crystal & system & method & remark & thermochemical threshold energy at 0 K [eV] \\
\hline
gas-phase dissociative ionization e⁻ + Ti(NH2)(NMe2) → Ti(NMe2) + NH2⁺ + 2 e⁻ & - & r2SCAN-D4//ωB97X-D3(BJ) & not checked against measurements; a structure keeps a stray imaginary mode; a ground state's spin is unsure & 15.09 \\
gas-phase ion-pair formation e⁻ + B(NMe2)2 → B(NMe2)⁺ + NMe2⁻ + e⁻ & - & PBE0-D3(BJ)//ωB97X-D3(BJ) & not checked against measurements & 11.22 \\
gas-phase DEA reaction TaO₂H + e⁻ → TaO₂ + H⁻ & - & CCSD(T)//ωB97X-D3(BJ) & not checked against measurements & 2.30 \\
gas-phase EI fragmentation pathway LuF₂ + e⁻ → LuF + F⁺ + 2e⁻ & - & CCSD(T)//ωB97X-D3(BJ) & not checked against measurements & 23.03 \\
the gas-phase dissociative electron attachment e⁻ + NF2Cl → NF2⁻ + Cl & - & CCSD(T)//ωB97X-D3(BJ) & not checked against measurements & 0.39 \\
gas-phase EI fragmentation pathway ZrCl₃ + e⁻ → ZrCl₂ + Cl⁺ + 2e⁻ & - & B2GP-PLYP-D3(BJ)//ωB97X-D3(BJ) & not checked against measurements & 18.17 \\
gas-phase EI fragmentation pathway AgF₂ + e⁻ → AgF + F⁺ + 2e⁻ & - & r2SCAN-D4//ωB97X-D3(BJ) & not checked against measurements & 19.98 \\
the gas-phase ion-pair formation e⁻ + NH2OH → H2NO⁺ + H⁻ + e⁻ & parent molecule: hydroxylamine & PBE0-D3(BJ)//ωB97X-D3(BJ) & not checked against measurements & 11.72 \\
gas-phase dissociative electron attachment e⁻ + Ta(NtBu)H2 → Ta(NtBu)H⁻ + H & - & B2GP-PLYP-D3(BJ)//ωB97X-D3(BJ) & not checked against measurements; spin-contaminated & 2.37 \\
the gas-phase ion-pair formation e⁻ + AlMe2(CH2Ph) → AlMe2⁺ + CH2Ph⁻ + e⁻ & - & r2SCAN-D4//ωB97X-D3(BJ) & not checked against measurements & 8.24 \\
ion-pair production in the gas phase (e + TiOCl → TiCl⁺ + O⁻ + e) & - & B2GP-PLYP-D3(BJ)//ωB97X-D3(BJ) & not checked against measurements & 12.74 \\
GaBr₃⁻ formation by DEA to GaBr₃·THF with loss of THF in the gas phase & thf: tetrahydrofuran & ωB97M-V//ωB97X-D3(BJ) & not checked against measurements & -0.87 \\
gas-phase dissociative electron attachment e⁻ + BMe2 → BMe + CH3⁻ & - & B2GP-PLYP-D3(BJ)//ωB97X-D3(BJ) & not checked against measurements & 3.28 \\
the gas-phase dissociative ionization e⁻ + AlH(SiH3) → AlH⁺ + SiH3 + 2 e⁻ & - & B2GP-PLYP-D3(BJ)//ωB97X-D3(BJ) & not checked against measurements & 9.66 \\
gas-phase dissociative ionization e⁻ + InCl2(NEtMe) → InCl(NEtMe) + Cl⁺ + 2 e⁻ & - & PBE0-D3(BJ)//ωB97X-D3(BJ) & not checked against measurements & 16.57 \\
ion-pair production in the gas phase (e + PbOF₂ → PbOF⁺ + F⁻ + e) & - & PBE0-D3(BJ)//ωB97X-D3(BJ) & not checked against measurements; a ground state's spin is unsure & 8.74 \\
fragmentation of an isolated RuCl₂(NH₂) molecule into RuCl₂⁻ and NH₂ upon electron attachment & - & ωB97M-V//ωB97X-D3(BJ) & not checked against measurements & -0.56 \\
gas-phase dissociative ionization e⁻ + Se(SiMe3)Cl → Se(SiMe3) + Cl⁺ + 2 e⁻ & - & ωB97M-V//ωB97X-D3(BJ) & not checked against measurements & 15.61 \\
the gas-phase ion-pair formation e⁻ + ZnCl2(SMe2) → ZnCl(SMe2)⁺ + Cl⁻ + e⁻ & - & r2SCAN-D4//ωB97X-D3(BJ) & not checked against measurements & 7.02 \\
MoBr₂⁻ + Br dissociation channel of electron attachment to an isolated MoBr₃ molecule & - & CCSD(T)//ωB97X-D3(BJ) & not checked against measurements & 0.60 \\
gas-phase dissociative electron attachment e⁻ + BCl(OEt) → B(OEt) + Cl⁻ & - & ωB97M-V//ωB97X-D3(BJ) & not checked against measurements & -0.54 \\
ion-pair production in the gas phase (e + TiOBr → TiBr⁺ + O⁻ + e) & - & r2SCAN-D4//ωB97X-D3(BJ) & not checked against measurements; an electronic state is unsure & 12.63 \\
TaF₂⁻ + H dissociation channel of electron attachment to an isolated TaHF₂ molecule & - & ωB97M-V//ωB97X-D3(BJ) & not checked against measurements; a ground state's spin is unsure & 1.72 \\
gas-phase dissociative ionization e⁻ + SnH2(PMe3) → SnH(PMe3) + H⁺ + 2 e⁻ & - & r2SCAN-D4//ωB97X-D3(BJ) & not checked against measurements & 16.22 \\